Q: What does r2SCAN give for CrSi₂ (space group Fddd, No. 70) (+2% biaxial strain in the (001) plane)?
A: The min. optical phonon freq. at Γ (imag. as negative) is 181.4 cm⁻¹.

Q: What does r2SCAN give for Ba₂SrIn₂O₆ (space group C2/m, No. 12)?
A: The volume is 19 Å^3/atom.

Q: What does SevenNet-0 (machine-learned potential) give for YSc₂In₃Te₆ (space group C2/m, No. 12) (remark: without LO-TO splitting)?
A: The top zone-centre optical mode is 178 cm⁻¹.

Q: What does PET-OMAD-S (machine-learned potential) give for Al₄As₃Sb (space group Pmm2, No. 25) (+1% biaxial strain in the (001) plane)?
A: The volume is 25 Å^3/atom.

Q: What does r²SCAN+D3(BJ)-ATM give for Sc₃WZn₂ (space group P4/mmm, No. 123)?
A: The volume is 18 Å^3/atom.

Task: estimate the PBEsol result for InAl3P2Sb2 (space group Cm) (+1% biaxial strain in the (001) plane).
Answer: min. optical phonon freq. at Γ (imag. as negative) 51.02 cm⁻¹

Q: What does HSE06 give for HgIn₂Se₂Te₂ (space group C2, No. 5)?
A: The calculated minimum direct band gap is 1.210 eV.

Q: What does MACE-MPA-0 (machine-learned potential) give for NbPt3 (space group Pm-3m) (remark: without LO-TO splitting)?
A: The top zone-centre optical mode is 146 cm⁻¹.

Q: What does N12 give for FePdPt₂ (space group P4/mmm, No. 123) (+1.5% uniaxial strain along [110])?
A: The min. optical phonon freq. at Γ (imag. as negative) is 96.48 cm⁻¹.

Q: What does PBEsol+DMFT give for Nb6MoSn (space group Pm-3)?
A: The calculated band gap Eg is 0.0 eV.

Task: estimate the optB88-vdW result for ZnCdI₄ (space group P222₁, No. 17).
Answer: volume 39 Å^3/atom

Task: estimate the PET-MAD-S 1.6 (machine-learned potential) result for BaCaAg₂As₂ (space group P3̄m1, No. 164).
Answer: Hill-averaged shear modulus GH 30.71 GPa, Hill-averaged Young's modulus 77.44 GPa, elastic modulus C11 119.1 GPa, elastic modulus C12 43.06 GPa, elastic modulus C13 29.19 GPa and elastic modulus C33 67.78 GPa

Task: estimate the HSE06 result for Nb₄Cr (space group R3̄m, No. 166).
Answer: calculated band gap Eg 0.0 eV

Q: What does PBEsol give for cubic BAs (space group F-43m) (-2% uniaxial strain along [001])?
A: The total energy per atom referenced to zero strain is 4.260 meV/atom and the applied uniaxial stress (σ > 0 for tension) is -4.883 GPa.

Task: estimate the HISS result for Sc₃Ti₃Ru₂Al₄ (space group I4/mmm, No. 139) (+4.5% shear strain between [100] and [001]).
Answer: calculated band gap Eg 0.0 eV

Q: What does PBEsol give for Cd₂SnSiBi₄ (space group I4̄2m, No. 121)?
A: The density of states N(E) averaged over approximately EF ± 0.2 eV is 0.270 states/eV per atom, the Hill-averaged shear modulus GH is 9.43 GPa, the Hill-averaged Young's modulus is 26.20 GPa, the elastic modulus C11 is 49.48 GPa, the elastic modulus C12 is 34.77 GPa and the elastic modulus C13 is 34.11 GPa.